First-principles data

Yb3Ag2HgGe3 [Amm2]; DFT-PBEsol; B0: 77 GPa
Y6Al2C, (111) slab, thickness t ≈ 11 Å (ordered-cell indices); DFT (LDA); work function Φ: 3.79 eV
Ag2CuSnSe4 [No. 82], substitutional Co impurity at the Cu site (Co_Cu), substitution level 1/4; PBEsol+DMFT; maximum PM-phase persistent d-shell moment: 2.144 μ_B; maximum equal-time d-shell moment: 2.269 μ_B
RbLi2InCl6 [No. 148], neutral H interstitial defect (H_i), pure-element reservoirs, 30-atom supercell; r²SCAN+D3(BJ)-ATM (remark: doubtful: it includes the strain energy of another functional's geometry); defect formation energy: 1.98 eV
Co3Si [No. 194], substitutional vanadium impurity at the Co site, substitution level 1/18; r²SCAN+rVV10; mean density of states in a window of roughly ±0.4 eV centred on EF: 0.982 states/eV per atom
Hf4InSn [No. 124]; DFT-PBEsol; volume per atom: 21.6 Å^3/atom
MoPt2-type WPt2, substitutional Ca impurity at the Pt site (Ca_Pt), 25% Ca-doped; DFT-PBEsol; mean density of states in a window of roughly ±0.4 eV centred on EF: 0.734 states/eV per atom
NbMo4 [I4/m], (100) surface, 10.6 Å film; PET-OMat-S (machine-learned potential); surface energy: 2.97 J/m²
Sc2ZrN2 [No. 166]; DFT-PBEsol; volume per atom: 14.1 Å^3/atom
LaHfP2 [No. 166], neutral B interstitial defect (B_i), supercell of 28 atoms; DFT-PBEsol; mean density of states in a window of roughly ±0.4 eV centred on EF: 0.360 states/eV per atom
Ta4Al3 [No. 191], neutral vacancy on the Ta sublattice (V_Ta) (15-fold site), 28-atom cell, Al-rich growth conditions; DFT-PBEsol; defect formation energy: 2.70 eV
Ta2AlC [No. 160], (11-20) surface, 4.6 Å thick film; r²SCAN+D3(BJ)-ATM+SOC (remark: doubtful: it includes the strain energy of another functional's geometry); surface energy: 3.08 J/m²
Cu3In [No. 12], substitutional Al impurity at the In site (Al_In), substitution level 1/8; DFT-r2SCAN; ΔE_sub: -0.75 eV
BaFe2Si2 [No. 139], (1 0 1) surface, 11.4 Å thick film; DFT-HSE06 (remark: doubtful: it includes the strain energy of another functional's geometry); surface energy: -0.65 J/m²
La2Ir4CuGa3 [No. 115]; AM05; mean density of states in a window of roughly ±0.4 eV centred on EF: 0.472 states/eV per atom
In6P2As3Sb [No. 1], substitutional Se impurity at the P site (Se_P) (site 1 of 2), substitution level 1/4; MACE-MPA-0 (machine-learned potential); ΔE_sub: -0.33 eV
HfTiSi2O8 [Pm], Zr substituting for Hf, 1 in 4; PET-OMat-S+D3(BJ) (machine-learned potential); ΔE_sub: 0.53 eV
Mn [No. 217], substitutional Ga impurity (Ga_Mn) (site 4 of 4), substitution level 1/29; DFT-r2SCAN (remark: doubtful: the cells may be in different spin or electronic states, so their differences needn't come from the stated change); mean density of states in a window of roughly ±0.4 eV centred on EF: 0.738 states/eV per atom; net spin magnetic moment per cell: 29.49 μ_B
Ba2Cu3VS6 [No. 15], substitutional Cl impurity at the S site (Cl_S) (4-fold site), substitution level 1/12; PBEsol+SOC; net spin magnetic moment per cell: 0.999 μ_B; max. atomic spin moment ms: 0.950 μ_B; largest absolute orbital contribution to an atom's magnetic moment: 0.032 μ_B
MnTa2S6 [No. 12], isolated sheet, 2-layer stack; HSE06+D3(BJ); work function Φ: 5.44 eV
SrCa3SiGe [No. 6]; DFT-PBEsol; formation energy: -0.55 eV per atom
BaPb3O4 [No. 6]; vdW-DF-C09; me*: 0.43 mₑ
WMo10 [No. 12]; MACE-MPA-0 (machine-learned potential); min. optical phonon freq. at Γ (imag. as negative): 83.55 cm⁻¹
TiCoSi [P-62m], Mn substituting for Ti, 16.7% Mn; DFT-r2SCAN; mean density of states in a window of roughly ±0.4 eV centred on EF: 0.597 states/eV per atom; DOS spin polarization near EF: 6.27 %; net spin magnetic moment per cell: 4.59 μ_B; max. atomic spin moment ms: 3.172 μ_B